Computed values

Formula & Space group & Case & Functional & Remark & Shear component of the Cauchy stress at an imposed shear strain of 1.4% [GPa] & Shear component of the Cauchy stress at an imposed shear strain of 3.5% [GPa] & Shear component of the Cauchy stress at an imposed shear strain of 7% [GPa] & Shear component of the Cauchy stress at an imposed shear strain of 10.5% [GPa] & Shear component of the Cauchy stress at an imposed shear strain of 12.2% [GPa] & Shear component of the Cauchy stress at an imposed shear strain of 14% [GPa] \\
\hline
Ag & Fm-3m, no. 225 & shear plane (111), shear direction [11-2], remaining stresses zero & r²SCAN & so low a stress is rough, and there may be a later peak & 0.24 & 0.55 & 0.97 & 1.19 & 1.24 & 1.25 \\